## Ca3ZnO (Pm-3m)
SCAN results
heat of formation: -1.36 eV/atom

## Mg3PCl3 (Pm-3m)
DFT-LDA results
remark: without LO-TO splitting
highest-frequency Γ mode without LO–TO splitting: 348 cm^-1

## AgCuSb (F-43m), (001) biaxial strain, ε = -1.5%
PET-OMAD-S (machine-learned potential) results
lowest optical-branch frequency at the BZ center (negative for an imaginary mode): 104.2 cm^-1

## Mn2GeTe4 (I-42m)
DFT (PBEsol) results
D_calc: 5.551 g/cm3
avg. NN distance rNN: 2.626 Å
unit-cell edge length a: 5.884 Å
unit-cell edge length c: 11.97 Å
average distance from the Te site to its 3 nearest neighbors: 2.627 Å

## mercury(II) molybdate (C2/c)
DD-PBE0 results
computed energy gap: 3.90 eV

## VFeCoGe (F-43m), keeping the VFeCoSi lattice
SevenNet-l3i5 (machine-learned potential) results
remark: without LO-TO splitting
highest-frequency Γ mode without LO–TO splitting: 228 cm^-1

## LiSr2O6I (R-3)
HSE06+BSE results
binding energy of the first direct exciton: 1.343 eV
589 nm refractive index with excitonic contributions included: 1.928

## MgZn2CdS3Se (Cm)
DFT (PBEsol) results
polycrystalline longitudinal sound velocity: 4.790 km s⁻¹
aggregate shear-wave velocity VS: 2.360 km s⁻¹
θD from the mean sound velocity: 281.3 K

## Ba2Sn3O8 (C2/m)
HISS results
computed energy gap: 4.92 eV

## InGaN2 (P3m1), at 3 GPa
r2SCAN meta-GGA results
lowest optical-branch frequency at the BZ center (negative for an imaginary mode): 104.0 cm^-1
κl,avg (300 K): 89.02 W/m·K
lattice contribution to the thermal conductivity normal to the c axis at 300 K: 97.41 W/m·K
phonon thermal conductivity along the c-axis at 300 K: 72.24 W/m·K
average lattice thermal conductivity of the isotopically pure crystal at 300 K: 93.58 W/m·K

## Ti2S2SeTe (P3m1)
rVV10 results
mean atomic volume: 22.6 Å³/atom

## SnPtS2Se2 (C2/m)
PET-MAD-S 1.6+D3(BJ) (machine-learned potential) results
lowest optical-branch frequency at the BZ center (negative for an imaginary mode): 86.97 cm^-1